| compound | functional | remark | result |
|---|---|---|---|
| Ti diffusing along the (101̄1)[12̄10] STGB of hcp Ru | RPBE | the same calculation in r2SCAN missed its lab check | energy of substitutional Ti relative to the lowest-energy Ti configuration there 0.00 eV; E(Ti_Ru + V_Ru pair) − E(most stable Ti state there) 1.84 eV |
| Ti diffusion along the Σ5 (310)[001] symmetric tilt grain boundary in bcc Mo | DFT-PBEsol | the same calculation in r2SCAN missed its lab check | energy of substitutional Ti relative to the lowest-energy Ti configuration there 0.00 eV; E(Ti_Mo + V_Mo pair) − E(most stable Ti state there) 1.84 eV; relative stability of the Ti interstitial/interstitialcy (energy above the lowest-energy Ti state there) 2.06 eV |